Relaxed structures from a DFT study of Al on Si's site at the Si core of the Lomer edge dislocation in SiC (F-43m)

They can include metastable forms and reference structures, such as a clean host or a free molecule. Learned potentials proposed many of the starting structures, and made any amorphous part.

The defect in the dipole's cell (AlC280Si279, charge -1), relaxed in r2SCAN:
560
Lattice="15.3561 -15.482 -1.5404 15.3562 15.482 1.5401 0 0 12.3218" pbc="T T T"
Si 15.314 -13.821 -0.001
C 13.914 -12.654 0
C 16.964 -12.726 0
Si 15.747 -9.397 0
Si 18.825 -9.443 0
Si 12.738 -9.32 0
Si 9.729 -9.207 0
C 20.434 -8.357 -0.001
C 14.275 -8.263 0
C 17.31 -8.3 0.003
C 8.188 -8.196 0
C 11.271 -8.208 0
Si 6.648 -5.159 0
Si 9.725 -5.16 -0.001
Si 12.732 -5.068 0
Si 15.729 -4.987 0
Si 18.82 -4.95 0
Si 21.966 -4.883 0
Si 25.123 -4.881 0
C 8.188 -4.179 -0.001
C 5.176 -4.062 0
C 11.195 -4.055 -0.001
C 14.162 -3.904 0
C 17.214 -3.86 0
C 20.339 -3.792 0
C 26.749 -3.791 0
C 23.544 -3.694 0
Si 7.014 -1.043 0.012
Si 9.322 -1.027 -0.001
Si 4.184 -0.673 0.01
Si 12.187 -0.668 -0.001
Si 1.131 -0.579 -0.001
Si 15.246 -0.58 0
Si 18.353 -0.516 0
Si 28.735 -0.515 0
Si 21.55 -0.366 0
Si 25.539 -0.365 0
C 5.85 0.324 0.062
C 15.065 -14.908 1.54
Si 14.075 -11.565 1.54
Si 17.123 -11.634 1.539
C 18.758 -10.561 1.541
C 15.663 -10.49 1.54
C 12.678 -10.375 1.54
Si 8.188 -7.182 1.54
Si 11.273 -7.186 1.54
Si 14.286 -7.194 1.54
Si 17.323 -7.192 1.541
Si 20.436 -7.209 1.539
Si 23.544 -7.212 1.54
C 6.641 -6.177 1.54
C 9.736 -6.177 1.54
C 12.777 -6.116 1.54
C 15.786 -6.08 1.541
C 18.867 -6.076 1.54
C 21.989 -6.037 1.54
Si 8.189 -3.179 1.543
Si 5.246 -3.021 1.543
Si 11.12 -3.011 1.539
Si 14.036 -2.818 1.54
Si 17.094 -2.758 1.54
Si 20.255 -2.668 1.54
Si 26.833 -2.667 1.54
Si 23.545 -2.539 1.54
C 6.773 -2.07 1.55
C 9.6 -2.045 1.538
C 3.919 -1.77 1.545
C 12.443 -1.755 1.539
C 15.463 -1.669 1.54
C 18.558 -1.612 1.54
C 28.527 -1.612 1.54
C 21.771 -1.481 1.54
C 25.316 -1.481 1.54
Si 6.196 1.402 1.535
Si 10.134 1.44 1.538
Si 3.044 1.593 1.536
Si 13.325 1.599 1.54
Si 16.417 1.662 1.54
Si 19.438 1.757 1.54
Si 27.649 1.757 1.54
Si 22.255 2.085 1.54
Si 24.833 2.084 1.54
C 8.213 2.408 1.537
C 4.767 2.652 1.541
C 11.6 2.656 1.54
C 14.765 2.757 1.54
C 17.816 2.829 1.54
C 20.701 3.047 1.54
C 26.386 3.047 1.54
C 23.544 3.321 1.54
Si 6.625 5.931 1.534
Si 9.762 5.948 1.541
Si 12.907 6.041 1.541
Si 15.985 6.085 1.54
Si 18.995 6.163 1.54
Si 22.003 6.275 1.54
C 8.19 7.109 1.54
C 11.306 7.135 1.543
C 14.421 7.178 1.541
C 17.456 7.216 1.54
C 20.461 7.274 1.54
Si 18.995 10.411 1.54
Si 12.914 10.535 1.541
Si 16.001 10.494 1.54
C 14.517 11.622 1.54
C 17.565 11.574 1.54
Si 15.315 -13.822 3.081
C 13.916 -12.653 3.081
C 16.967 -12.727 3.08
Si 15.748 -9.397 3.08
Si 18.827 -9.446 3.08
Si 12.738 -9.32 3.08
Si 9.73 -9.207 3.08
C 20.433 -8.356 3.08
C 14.276 -8.264 3.08
C 17.313 -8.303 3.08
C 8.188 -8.196 3.08
C 11.272 -8.209 3.08
Si 6.649 -5.162 3.081
Si 9.728 -5.163 3.082
Si 12.733 -5.069 3.08
Si 15.729 -4.986 3.08
Si 18.82 -4.95 3.08
Si 21.966 -4.883 3.08
Si 25.122 -4.881 3.08
C 8.191 -4.184 3.083
C 5.176 -4.066 3.083
C 11.196 -4.057 3.08
C 14.163 -3.904 3.08
C 17.214 -3.86 3.08
C 20.339 -3.791 3.08
C 26.748 -3.791 3.08
C 23.544 -3.693 3.08
Si 7.03 -1.046 3.081
Si 9.332 -1.036 3.08
Si 4.172 -0.685 3.081
Si 12.192 -0.674 3.08
Si 1.126 -0.584 3.08
Si 15.247 -0.582 3.08
Si 18.353 -0.516 3.081
Si 28.734 -0.516 3.08
Si 21.55 -0.366 3.081
Si 25.538 -0.365 3.08
C 5.888 0.369 3.094
C 10.477 0.378 3.08
C 2.794 0.511 3.081
C 13.576 0.516 3.08
C 16.664 0.576 3.081
C 19.761 0.672 3.081
C 27.326 0.672 3.08
C 22.725 1.067 3.081
C 24.362 1.067 3.081
Si 8.192 3.569 3.075
Si 4.905 3.754 3.077
Si 11.469 3.761 3.08
Si 14.608 3.85 3.08
Si 17.658 3.917 3.08
Si 20.609 4.099 3.08
Si 26.479 4.099 3.08
Si 23.544 4.287 3.08
C 6.598 4.777 3.079
C 9.784 4.785 3.081
C 12.974 4.922 3.081
C 16.068 4.992 3.081
C 19.054 5.107 3.08
C 22.014 5.268 3.08
C 25.074 5.268 3.08
Si 11.3 8.28 3.081
Si 14.408 8.29 3.081
Si 17.444 8.286 3.08
Si 20.459 8.296 3.08
C 9.744 9.446 3.081
C 12.866 9.409 3.081
C 15.944 9.399 3.081
C 18.953 9.361 3.08
Si 14.638 12.725 3.08
Si 17.689 12.658 3.083
C 16.264 13.81 3.08
C 15.065 -14.908 4.621
Si 14.075 -11.565 4.621
Si 17.123 -11.634 4.622
C 18.758 -10.561 4.62
C 15.663 -10.489 4.621
C 12.677 -10.375 4.621
Si 8.189 -7.183 4.621
Si 11.274 -7.188 4.621
Si 14.286 -7.195 4.621
Si 17.323 -7.192 4.62
Si 20.436 -7.209 4.622
Si 23.544 -7.213 4.621
C 6.641 -6.18 4.621
C 9.738 -6.18 4.621
C 12.777 -6.117 4.621
C 15.786 -6.08 4.62
C 18.867 -6.076 4.621
C 21.989 -6.037 4.621
Si 8.188 -3.177 4.621
Si 5.248 -3.021 4.621
Si 11.121 -3.013 4.621
Si 14.037 -2.819 4.621
Si 17.094 -2.758 4.621
Si 20.255 -2.668 4.621
Si 26.833 -2.667 4.621
Si 23.544 -2.539 4.621
C 6.77 -2.057 4.621
C 9.601 -2.047 4.621
C 3.924 -1.766 4.621
C 12.444 -1.756 4.621
C 15.463 -1.669 4.621
C 18.558 -1.612 4.621
C 28.528 -1.612 4.621
C 21.771 -1.481 4.621
C 25.316 -1.481 4.621
Si 6.226 1.426 4.621
Si 10.137 1.435 4.621
Si 3.047 1.593 4.621
Si 13.325 1.598 4.621
Si 16.416 1.662 4.621
Si 19.438 1.758 4.621
Si 27.65 1.757 4.621
Si 22.255 2.085 4.621
Si 24.833 2.085 4.621
C 8.194 2.407 4.621
C 4.776 2.653 4.621
C 11.597 2.655 4.621
C 14.763 2.757 4.621
C 17.816 2.829 4.621
C 20.701 3.047 4.621
C 26.386 3.047 4.621
C 23.544 3.321 4.621
Si 6.623 5.936 4.621
Si 9.756 5.943 4.621
Si 12.904 6.039 4.621
Si 15.984 6.084 4.621
Si 18.994 6.162 4.62
Si 22.003 6.275 4.62
C 8.188 7.108 4.621
C 11.302 7.131 4.621
C 14.419 7.177 4.621
C 17.455 7.216 4.62
C 20.461 7.273 4.62
Si 18.994 10.408 4.622
Si 12.913 10.535 4.621
Si 15.999 10.492 4.621
C 14.516 11.622 4.621
C 17.563 11.57 4.622
C 5.888 0.369 6.147
Si 15.314 -13.821 6.162
C 13.914 -12.654 6.161
C 16.964 -12.726 6.161
Si 15.747 -9.397 6.161
Si 18.825 -9.443 6.161
Si 12.738 -9.32 6.161
Si 9.73 -9.207 6.161
C 20.434 -8.357 6.161
C 14.275 -8.263 6.161
C 17.311 -8.3 6.158
C 8.188 -8.196 6.161
C 11.271 -8.208 6.161
Si 6.649 -5.162 6.16
Si 9.728 -5.163 6.16
Si 12.733 -5.069 6.161
Si 15.729 -4.987 6.161
Si 18.82 -4.95 6.161
Si 21.966 -4.883 6.161
Si 25.123 -4.882 6.161
C 8.191 -4.184 6.159
C 5.175 -4.066 6.159
C 11.196 -4.057 6.162
C 14.163 -3.904 6.161
C 17.214 -3.86 6.161
C 20.339 -3.792 6.161
C 26.748 -3.791 6.161
C 23.544 -3.694 6.161
Si 7.03 -1.046 6.161
Si 9.331 -1.036 6.162
Si 4.172 -0.685 6.161
Si 12.192 -0.674 6.162
Si 1.126 -0.585 6.162
Si 15.247 -0.582 6.161
Si 18.353 -0.516 6.161
Si 28.734 -0.516 6.161
Si 21.55 -0.366 6.161
Si 25.538 -0.365 6.161
C 10.477 0.378 6.162
C 2.794 0.511 6.161
C 13.576 0.516 6.161
C 16.664 0.576 6.161
C 19.761 0.672 6.161
C 27.326 0.672 6.161
C 22.725 1.067 6.161
C 24.362 1.067 6.161
Si 8.192 3.569 6.166
Si 4.905 3.754 6.165
Si 11.469 3.761 6.162
Si 14.608 3.85 6.161
Si 17.658 3.917 6.161
Si 20.609 4.1 6.161
Si 26.479 4.099 6.161
Si 23.544 4.287 6.161
C 6.598 4.777 6.163
C 9.784 4.785 6.16
C 12.974 4.922 6.161
C 16.068 4.992 6.161
C 19.054 5.107 6.161
C 22.014 5.269 6.161
C 25.075 5.269 6.161
Si 11.3 8.28 6.16
Si 14.407 8.289 6.161
Si 17.443 8.284 6.161
Si 20.459 8.295 6.161
C 9.744 9.446 6.161
C 12.866 9.409 6.16
C 15.942 9.397 6.161
C 18.952 9.359 6.161
Si 14.637 12.724 6.161
Si 17.688 12.656 6.161
C 16.265 13.809 6.161
C 15.063 -14.908 7.701
Si 14.073 -11.565 7.702
Si 17.122 -11.633 7.704
C 18.752 -10.551 7.693
C 15.661 -10.489 7.701
C 12.676 -10.375 7.701
Si 8.188 -7.182 7.702
Si 11.273 -7.186 7.702
Si 14.286 -7.195 7.701
Si 17.323 -7.193 7.701
Si 20.436 -7.21 7.702
Si 23.545 -7.213 7.702
C 6.641 -6.177 7.702
C 9.736 -6.177 7.702
C 12.777 -6.116 7.702
C 15.786 -6.08 7.701
C 18.867 -6.076 7.701
C 21.989 -6.037 7.701
Si 8.189 -3.179 7.699
Si 5.246 -3.021 7.699
Si 11.12 -3.011 7.702
Si 14.036 -2.818 7.702
Si 17.094 -2.758 7.701
Si 20.255 -2.668 7.701
Si 26.833 -2.667 7.701
Si 23.545 -2.539 7.701
C 6.773 -2.07 7.692
C 9.6 -2.045 7.703
C 3.919 -1.77 7.697
C 12.443 -1.755 7.702
C 15.463 -1.669 7.701
C 18.558 -1.612 7.701
C 28.527 -1.612 7.701
C 21.771 -1.481 7.701
C 25.316 -1.481 7.701
Si 6.196 1.402 7.707
Si 10.134 1.44 7.704
Si 3.044 1.593 7.706
Si 13.325 1.599 7.702
Si 16.417 1.662 7.702
Si 19.438 1.758 7.701
Si 27.649 1.757 7.701
Si 22.255 2.085 7.701
Si 24.833 2.084 7.701
C 8.213 2.408 7.704
C 4.767 2.652 7.7
C 11.6 2.656 7.701
C 14.765 2.757 7.701
C 17.816 2.829 7.701
C 20.701 3.047 7.701
C 26.386 3.047 7.701
C 23.544 3.321 7.701
Si 6.625 5.931 7.708
Si 9.762 5.948 7.7
Si 12.907 6.041 7.701
Si 15.985 6.085 7.701
Si 18.994 6.162 7.701
Si 22.003 6.275 7.701
C 8.19 7.109 7.702
C 11.306 7.135 7.699
C 14.42 7.178 7.701
C 17.455 7.216 7.701
C 20.461 7.273 7.702
Si 18.994 10.407 7.7
Si 12.913 10.534 7.701
Si 15.999 10.492 7.701
C 14.516 11.622 7.701
C 17.563 11.57 7.7
Si 15.314 -13.819 9.241
C 13.911 -12.654 9.241
C 16.954 -12.729 9.241
Si 15.746 -9.397 9.241
Si 18.825 -9.446 9.241
Si 12.737 -9.32 9.242
Si 9.729 -9.207 9.242
C 20.434 -8.357 9.241
C 14.275 -8.263 9.242
C 17.311 -8.302 9.241
C 8.188 -8.196 9.242
C 11.271 -8.208 9.242
Si 6.648 -5.159 9.242
Si 9.725 -5.16 9.242
Si 12.732 -5.068 9.242
Si 15.729 -4.987 9.242
Si 18.82 -4.95 9.241
Si 21.966 -4.883 9.241
Si 25.123 -4.881 9.241
C 8.188 -4.179 9.242
C 5.176 -4.062 9.242
C 11.195 -4.056 9.242
C 14.162 -3.904 9.242
C 17.214 -3.86 9.241
C 20.339 -3.792 9.241
C 26.749 -3.791 9.241
C 23.544 -3.694 9.241
Si 7.014 -1.043 9.23
Si 9.322 -1.027 9.243
Si 4.184 -0.673 9.232
Si 12.187 -0.668 9.243
Si 1.13 -0.579 9.243
Si 15.246 -0.58 9.242
Si 18.353 -0.516 9.241
Si 28.735 -0.515 9.241
Si 21.55 -0.366 9.241
Si 25.538 -0.365 9.241
C 5.85 0.324 9.18
C 10.476 0.383 9.244
C 2.79 0.512 9.243
C 13.576 0.516 9.242
C 16.664 0.576 9.242
C 19.761 0.672 9.241
C 27.325 0.671 9.241
C 22.725 1.067 9.241
C 24.362 1.067 9.241
Si 11.477 3.764 9.242
Si 14.612 3.85 9.242
Si 17.659 3.917 9.242
Si 20.61 4.1 9.242
Si 26.478 4.099 9.242
Si 23.544 4.287 9.242
C 6.604 4.769 9.247
C 9.799 4.799 9.235
C 12.98 4.925 9.241
C 16.071 4.992 9.241
C 19.055 5.107 9.242
C 22.014 5.269 9.242
C 25.074 5.269 9.242
Si 11.301 8.28 9.241
Si 14.408 8.29 9.242
Si 17.445 8.286 9.242
Si 20.459 8.296 9.242
C 9.745 9.446 9.241
C 12.867 9.409 9.241
C 15.944 9.399 9.242
C 18.953 9.361 9.242
Si 14.637 12.725 9.242
Si 17.689 12.658 9.239
C 16.264 13.81 9.242
Si 8.226 3.569 9.253
Si 4.892 3.747 9.258
C 15.063 -14.908 10.781
Si 14.073 -11.565 10.781
Si 17.122 -11.633 10.779
C 18.752 -10.551 10.79
C 15.661 -10.489 10.782
C 12.676 -10.375 10.782
Si 8.188 -7.182 10.782
Si 11.272 -7.186 10.782
Si 14.286 -7.195 10.782
Si 17.323 -7.193 10.782
Si 20.436 -7.21 10.781
Si 23.546 -7.213 10.781
C 6.641 -6.177 10.782
C 9.735 -6.177 10.782
C 12.776 -6.117 10.782
C 15.786 -6.08 10.782
C 18.867 -6.076 10.782
C 21.989 -6.037 10.782
Si 8.183 -3.17 10.782
Si 5.246 -3.013 10.782
Si 11.117 -3.008 10.782
Si 14.035 -2.817 10.782
Si 17.093 -2.758 10.782
Si 20.255 -2.668 10.782
Si 26.834 -2.666 10.782
Si 23.545 -2.539 10.782
C 6.768 -2.052 10.782
C 9.597 -2.041 10.782
C 3.925 -1.758 10.782
C 12.442 -1.754 10.782
C 15.463 -1.669 10.782
C 18.558 -1.612 10.782
C 28.528 -1.612 10.782
C 21.771 -1.481 10.782
C 25.316 -1.481 10.782
Al 6.288 1.442 10.781
Si 10.134 1.468 10.782
Si 3.06 1.613 10.782
Si 13.328 1.604 10.782
Si 16.418 1.663 10.782
Si 19.439 1.758 10.782
Si 27.648 1.758 10.782
Si 22.255 2.085 10.782
Si 24.832 2.084 10.782
C 8.323 2.433 10.782
C 4.711 2.686 10.782
C 11.618 2.658 10.782
C 14.77 2.757 10.782
C 17.818 2.829 10.782
C 20.702 3.047 10.782
C 26.384 3.047 10.782
C 23.543 3.321 10.782
Si 6.626 5.931 10.782
Si 9.763 5.948 10.782
Si 12.908 6.041 10.782
Si 15.986 6.085 10.782
Si 18.995 6.163 10.782
Si 22.003 6.275 10.782
C 8.192 7.109 10.782
C 11.307 7.135 10.782
C 14.422 7.179 10.782
C 17.456 7.217 10.782
C 20.462 7.274 10.782
Si 18.995 10.411 10.782
Si 12.914 10.535 10.782
Si 16.001 10.494 10.782
C 14.517 11.622 10.782
C 17.565 11.574 10.782
C 10.476 0.383 12.319
C 2.79 0.512 12.321
C 13.576 0.516 12.321
C 16.664 0.576 12.322
C 19.761 0.672 12.322
C 27.325 0.671 12.322
C 22.725 1.067 12.322
C 24.362 1.067 12.322
Si 8.226 3.569 12.31
Si 4.892 3.747 12.305
Si 11.477 3.764 12.321
Si 14.612 3.85 12.322
Si 17.659 3.917 12.322
Si 20.61 4.1 12.322
Si 26.478 4.099 12.322
Si 23.544 4.287 12.322
C 6.604 4.769 12.317
C 9.799 4.8 12.329
C 12.98 4.925 12.323
C 16.071 4.992 12.322
C 19.055 5.107 12.322
C 22.014 5.269 12.322
C 25.074 5.269 12.322
Si 11.301 8.28 12.323
Si 14.409 8.29 12.322
Si 17.445 8.286 12.322
Si 20.459 8.296 12.322
C 9.745 9.446 12.322
C 12.867 9.409 12.322
C 15.944 9.399 12.322
C 18.953 9.362 12.322
Si 14.639 12.726 12.322
Si 17.694 12.665 12.322
C 16.265 13.811 12.322
